Computed values

monoclinic Hf$_2$TiN$_2$ [C2/m, No. 12] / PET-MAD-S 1.6 (machine-learned potential) / incompressibility 193 GPa
monoclinic InGa$_5$TeSe$_2$S$_3$ [Cm, No. 8] / r2SCAN+rVV10 (remark: doubtful: it includes the strain energy of another functional's geometry) / ΔE$_f$ -0.7 eV/atom
ScCu5Ga6Si [Cm], close pair / r²SCAN (remark: doubtful: the reference from which the result counts may be unsound) / binding energy E$_b$ of the defect pair (negative for attraction) 0.082 eV
In4AlN5 [I-4m2], (100) surface, 6.9 Å film / HSE (remark: doubtful: the cells may differ in a second way, such as a distortion that only some of them made, so their differences needn't come from the stated change) / calculated lowest direct band-gap energy E$_{dir}$ 1.443 eV
Pt4Pd5In4 [P-1], neutral Pd-on-Pt antisite (site 1 of 2), 26-atom cell, from the pure elements / r²SCAN / E$_f$ -0.2 eV
hexagonal CrPd$_3$Cu$_3$ (0001) surface [P6$_3$/m, No. 176], 11.0 Å slab / HSE (remark: not the ground state; doubtful: the cells may be in different spin or electronic states, so their differences needn't come from the stated change) / net spin moment 0.6 Bohr magnetons per atom
tetragonal MnPd$_9$Au$_2$ [P4/mmm, No. 123], $\mathrm{Cd_{Au}}$, site fraction 1/8 / r2SCAN+rVV10 (remark: doubtful: it includes the strain energy of another functional's geometry) / substitution energy E$_{sub}$ -1.0 eV
Ba3Pd4Zn4 [I-43m] / HSE / electronic density of states near the Fermi level (within about 0.4 eV) 0.477 states/eV per atom
hexagonal ScNi$_6$P$_4$ [P$\bar{6}$m2, No. 187], neutral $\mathrm{Ni_{P}}$ (9-fold site), 33-atom supercell, elemental reference states / DFT-LDA (remark: doubtful: it includes the strain energy of another functional's geometry) / E$_f$ 2.7 eV
tetragonal Sc$_2$RuAgC [P4/mmm, No. 123], $\mathrm{B_{C}}$, site fraction 1/6 / r2SCAN+rVV10 / substitution energy E$_{sub}$ 1.1 eV
tetragonal Mn$_4$FeNi$_{15}$ [P4/mmm, No. 123] / PET-OMat-S (machine-learned potential) / elastic tensor component C$_{44}$ 132.8 GPa / Voigt-Reuss-Hill Poisson ratio ν$_{VRH}$ 0.278
orthorhombic Sc$_3$FeC$_4$ (010) surface [Immm, No. 71], 4.3 Å slab / r²SCAN / electronic density of states near the Fermi level (within about 0.2 eV) 0.468 states/eV per atom / DOS spin polarization near E$_F$ 21.09 % / max. atomic spin moment m$_s$ 1.115 μB
monoclinic K2IrCl2Br4(0 0 1) surface [C2/m], 11.7 Å film / r²SCAN / calculated band-gap energy 0.0 eV
trigonal ordered Cd$_{0.5}$Hg$_{0.5}$S$_{0.25}$Se$_{0.75}$ [P3m1, No. 156], neutral $\mathrm{V_{S}}$, cell size N$_{atoms}$ = 32 / r²SCAN / average nearest-neighbor outward relaxation at the defect site -0.107 Å / maximum host-atom displacement 1.242 Å
tetragonal Cs$_2$PtF$_4$Cl$_2$ [I4/mmm, No. 139] / HSE12 / calculated band-gap energy 4.3 eV
orthorhombic BaSO$_4$ (001) surface [Pnma, No. 62], 3.6 Å slab / r2SCAN+D3(BJ)-ATM / E$_{vac}$ − E$_{CBM}$ 1.5 eV